Computed values

1. La2Pd2Si [Immm]: rev-vdW-DF2 (remark: doubtful: it includes the strain energy of another functional's geometry) energy of formation -0.84 eV per atom
2. SrGaB2S3O3 [P1]: DFT-LDA energy of formation -1.75 eV per atom